SiO₂-covered Si(001) (model #3), interstitial H (charge +1; 0.5 Å into the amorphous SiO2 from the interface; nearest its centre are H at 0.0 Å, Si at 1.5 Å and O at 2.4 Å) in a stack by PBEsol on HSE06 geometries (remark: atoms' shifts narrowly missed their lab check; one small model of the interface; includes a wider rearrangement of the stack) → Si 2p ΔBE due to the defect (initial state, single atom, r = 1.5 Å from the defect centre) 0.64 eV, O 1s ΔBE due to the defect (initial state, single atom, r = 2.4 Å from the defect centre) 0.71 eV, O 1s ΔBE due to the defect (initial state, single atom, r = 2.5 Å from the defect centre) 0.62 eV, O 1s ΔBE due to the defect (initial state, single atom, r = 2.6 Å from the defect centre) 2.44 eV, O 1s ΔBE due to the defect (initial state, single atom, r = 2.7 Å from the defect centre) 0.45 eV, O 1s ΔBE due to the defect (initial state, single atom, r = 2.9 Å from the defect centre) 0.42 eV